First-principles data

[HSE] V_O + F near the interface of a-HfO2 on a-In2O3, 2.4 Å from interface 1 on the amorphous In2O3 side (remark: one site in one model; a lower structure may be missing; not checked against measurements): E_b (positive if bound) vs. interstitial F 5.8 Å into amorphous In2O3, E_F at the valence band maximum of amorphous In2O3 = -1.44 eV, binding energy of F relative to interstitial F at 5.8 Å into the amorphous In2O3, positive for bound, E_F at the a-In2O3 midgap = 0.59 eV, E_b (positive if bound) vs. interstitial F 5.8 Å into amorphous In2O3, E_F at the conduction band minimum of amorphous In2O3 = 1.21 eV